Simulation summary

[RPBE] In at the (10-13)[1-210] symmetric tilt grain boundary in hcp Ru, one solute atom per 0.67 nm² (remark: the same calculation in r2SCAN missed its lab check): segregation energy from a substitutional site in bulk Ru (negative if bound) (most stable site) = -0.87 eV